Simulation summary

According to the study of doping limits (r2SCAN, against HSE06's band edges), Rb₂HgSnS₄ (space group C2, no. 5) has an n-type pinning energy below the CBM of 0.778 eV.

At the the study of doping limits (r2SCAN, against HSE06's band edges) level, K₂ZnSnSe₄ (space group I4̄2m, no. 121) shows an n-type pinning energy below the CBM of 1.17 eV.

According to the study of doping limits (r2SCAN, against HSE06's band edges), SrZrGe2O7 (space group C2) has an n-type pinning energy below the CBM of 1.37 eV and a p-type pinning energy relative to the VBM of 1.73 eV.

At the the study of doping limits (r2SCAN, against HSE06's band edges) level, ordered CuIn₀.₅Al₀.₅S₂ (space group I4̄, no. 82) shows an n-type pinning energy below the CBM of 0.48 eV, a p-type pinning energy relative to the VBM of -0.09 eV and a min(n-type doping limit below CBM, p-type doping limit above VBM) of -0.09 eV.

At the the study of doping limits (r2SCAN, against HSE06's band edges) level, BaSe₃ (space group P4̄2₁m, no. 113) shows an n-type pinning energy below the CBM of 0.389 eV and a p-type pinning energy relative to the VBM of -0.30 eV.

At the the study of doping limits (r2SCAN+rVV10, against HSE06's band edges) level, Bi2SnTe4 (space group R-3m) shows an n-type pinning energy below the CBM of 0.29 eV and a p-type pinning energy relative to the VBM of 0.04 eV.

According to the study of doping limits (r2SCAN+rVV10, against HSE06's band edges), SrBi₄Te₇ (space group P3̄m1, no. 164) has an n-type pinning energy below the CBM of 0.338 eV and a p-type pinning energy relative to the VBM of 0.47 eV.

At the the study of doping limits (r2SCAN, against HSE06's band edges) level, CuPt-ordered InGaP2 (space group R3m) shows an n-type pinning energy below the CBM of -0.52 eV, a p-type pinning energy relative to the VBM of -0.48 eV and a min(n-type doping limit below CBM, p-type doping limit above VBM) of -0.52 eV.

At the the study of doping limits (r2SCAN+rVV10, against HSE06's band edges) level, CuAu-I ordered In₀.₅Ga₀.₅As shows an n-type pinning energy below the CBM of -0.78 eV and a p-type pinning energy relative to the VBM of -0.66 eV.

At the the study of doping limits (r2SCAN+rVV10, against HSE06's band edges) level, BaSb₂S₄ (space group P2₁/c, no. 14) shows an n-type pinning energy below the CBM of 0.65 eV, a p-type pinning energy relative to the VBM of 0.14 eV and a min(n-type doping limit below CBM, p-type doping limit above VBM) of 0.14 eV.

At the the study of doping limits (r2SCAN, against HSE06's band edges) level, CaMg₂Bi₂ (space group P3̄m1, no. 164) shows an n-type pinning energy below the CBM of -0.12 eV and a p-type pinning energy relative to the VBM of -0.50 eV.

At the the study of doping limits (r2SCAN, against HSE06's band edges) level, columbite-type ZnV₂O₆ shows an n-type pinning energy below the CBM of 0.49 eV and a p-type pinning energy relative to the VBM of 1.92 eV.

At the the study of doping limits (r2SCAN+rVV10, against HSE06's band edges) level, AgZn₂AlTe₄ (space group I4̄2m, no. 121) shows an n-type pinning energy below the CBM of 0.97 eV and a p-type pinning energy relative to the VBM of 0.27 eV.

At the the study of doping limits (r2SCAN+rVV10, against HSE06's band edges) level, ordered Mg₀.₂₅Hg₀.₇₅Te (space group P4̄3m, no. 215) shows an n-type pinning energy below the CBM of -0.23 eV and a p-type pinning energy relative to the VBM of -0.01 eV.

According to the study of doping limits (r2SCAN+rVV10, against HSE06's band edges), NaInO₂ (space group R3̄m, no. 166) has an n-type pinning energy below the CBM of -0.70 eV and a p-type pinning energy relative to the VBM of 0.76 eV.

According to the study of doping limits (r2SCAN+rVV10, against HSE06's band edges), AgZn₃InS₅ (space group P1, no. 1) has an n-type pinning energy below the CBM of 0.89 eV, a p-type pinning energy relative to the VBM of 0.75 eV and a larger of the n-type and p-type doping limits of 0.89 eV.